Ti4GaSn (P-6m2), ε_biax = -1.5% in the (11-20) plane by hybrid DFT (HSE06) → electronic DOS in a window of about ±0.2 eV centered on the Fermi energy 0.581 states/eV per atom, elastic strain energy 6.324 meV per atom, mean in-plane normal stress in the tension-positive convention -4.096 GPa
Ba2Pb2P2O (I4/mmm) by DFT (LDA) → electronic DOS in a window of about ±0.2 eV centered on the Fermi energy 0.165 states/eV per atom
Mg2Cu3As (R-3m) by r2SCAN+D3(BJ)-ATM → electronic DOS in a window of about ±0.2 eV centered on the Fermi energy 0.245 states/eV per atom
CaCuGaAl2 (I4mm) by SCAN+rVV10 → electronic DOS in a window of about ±0.2 eV centered on the Fermi energy 0.318 states/eV per atom
WSeTe (C2/m), ε_biax = -2% in the (100) plane by rVV10 → electronic DOS in a window of about ±0.2 eV centered on the Fermi energy 0.280 states/eV per atom, elastic strain energy 11.06 meV per atom, mean in-plane normal stress in the tension-positive convention -3.579 GPa
NaZr2PTe2 (R-3m) by DFT-PBEsol → electronic DOS in a window of about ±0.2 eV centered on the Fermi energy 0.285 states/eV per atom, G_VRH 34.70 GPa, modulus of elasticity (Hill average) 87.31 GPa, c11 114.9 GPa, c12 36.23 GPa, c13 37.80 GPa
Cu3AlS4 (I-42m), +0.75% uniaxial deformation along [001] by hybrid DFT (HSE06) → electronic DOS in a window of about ±0.2 eV centered on the Fermi energy 0.578 states/eV per atom, elastic strain energy 0.037 meV per atom, applied uniaxial stress (σ > 0 for tension) 0.278 GPa
HfPdSi (C2/m) by SOGGA → electronic DOS in a window of about ±0.2 eV centered on the Fermi energy 0.380 states/eV per atom, energy per atom referenced to the Pnma structure 95.27 meV per atom